Computed values

When Ba1 Ca1 Pb1(100) surface in Pnma, no. 62 (8.8 Å thick) is calculated with TASK (remark: doubtful: the cells may differ in a second way, such as a distortion that only some of them made, so their differences needn't come from the stated change), the work function is 3.32 eV. When Bi1 In1 Sn1(11-20) surface in P3m1, no. 156 (6.8 Å thick) is calculated with HSE12s, the work function is 3.92 eV. We ran r²SCAN on Hf1 Sb2 Sc1 Ti2(100) surface in I4mm, no. 107 (5.9 Å thick) and found that its work function is 3.83 eV. When Ge6 Ni6 Ti1(10-11) surface in P6/mmm, no. 191 (7.5 Å thick) is calculated with LDA, the work function is 4.75 eV. We ran HSE on In5 Sr1 Y4(110) surface in P4/mmm, no. 123 (8.0 Å thick) and found that its work function is 3.69 eV. We ran MS1 on a sheet of PdZrMoSe6 in Cm (2 layers) (remark: doubtful) and found that its work function is 5.53 eV. When a (010) film of Fe1 Pd5 (roughly 11 angstroms thick) is calculated with HSE03, the work function is 4.83 eV. We ran r²SCAN on S3 Sr1 Y2(11-20) surface in P-3m1, no. 164 (7.9 Å thick) and found that its work function is 2.31 eV. When Au1 Sn1(100) surface in Pnma, no. 62 (8.7 Å thick) is calculated with TASK (remark: doubtful), the work function is 4.08 eV. We ran HSE on In3 Ru1(100) surface in P4_2/mnm, no. 136 (14.0 Å thick) (remark: doubtful) and found that its work function is 3.87 eV. We ran BEEF-vdW on Co1 Ni2 Ru3(010) surface in Cm, no. 8 (5.2 Å thick) and found that its work function is 4.80 eV. We ran HSEsol on the (010) surface of Mg2PtPd3 in Cmmm (12.1 Å film) and found that its work function is 4.51 eV. We ran BEEF-vdW on a sheet of Hf1 Se6 Ta1 Zr1 in R3, no. 146 (2L) and found that its work function is 5.22 eV. When a (100) film of ZrRh2 (about 11 Å thick, with Pt for the outermost Rh) is calculated with BEEF-vdW, the work function is 4.29 eV. When Pt8 Sb1(100) surface in I4/mmm, no. 139 (8.4 Å thick) is calculated with r2SCAN+SOC, the work function is 5.20 eV. We ran HSE on a (10-10) film of Cu2 Rh1 Sc3 (parent-cubic {211} orientation, thickness of about 8 Å, with replacement of the outermost copper by nickel) and found that its work function is 3.24 eV. When Ag1 Ir1 La2(11-20) surface in R-3m, no. 166 (8.4 Å thick) is calculated with GGA-PBEsol, the work function is 3.33 eV. When Dy1 In2 Ni1(001) surface in Cmcm, no. 63 (3.7 Å thick) is calculated with r2SCAN+SOC (remark: doubtful), the work function is 4.02 eV. When Co1 In2(101) surface in I4/mcm, no. 140 (6.3 Å thick) is calculated with r²SCAN (remark: doubtful), the work function is 4.18 eV. We ran v2-sregTM on Mn1 Zr4(101) surface in I4/m, no. 87 (8.9 Å thick) and found that its work function is 3.23 eV. We ran optB86b-vdW on Ba2 Pt1 Si1(010) surface in Amm2, no. 38 (10.1 Å thick) and found that its work function is 2.78 eV. We ran r2SCAN-L on Se-site Cl (Cl_{Se}) (next to 1 Nb and 2 Ti) in a sheet of Nb2 Se6 Ti1 (sublattice concentration 1/18) and found that its work function is 5.15 eV. When Co1 Ru5 Sc6(001) surface in Immm, no. 71 (6.7 Å thick) is calculated with HISS, the work function is 4.33 eV. When Ag1 Dy1 Pb1(10-10) surface in P6_3mc, no. 186 (4.1 Å thick) is calculated with GGA-PBEsol, the work function is 4.07 eV. We ran LDA on the (101) surface of Y3AgZn2 in P4/mmm (6.7 Å film) and found that its work function is 2.85 eV. When Ag1 F4 Pd1(100) surface in C2/m, no. 12 (3.6 Å thick) is calculated with HSE (remark: doubtful), the work function is 6.78 eV. We ran GGA-PBEsol on the (100) surface of FeCoNi3 in I4mm (6.1 Å film) and found that its work function is 4.53 eV. When Ni1 Pb1 Th1(110) surface in F-43m, no. 216 (7.0 Å thick) is calculated with HSEsol+SOC, the work function is 3.56 eV. When In4 Ir3 Rh1(100) surface in I4/mmm, no. 139 (6.9 Å thick) is calculated with r²SCAN, the work function is 4.75 eV. When the (101) surface of Zr2Co2Au in P4/mbm (10.3 Å film) is calculated with HSE, the work function is 3.55 eV. When the (110) surface of Fe2CoPtNi2 in P4mm (5.5 Å film) is calculated with HISS, the work function is 4.43 eV. When Au5 Hf3(110) surface in P4/mmm, no. 123 (12.4 Å thick) is calculated with r2SCAN+rVV10, the work function is 4.56 eV.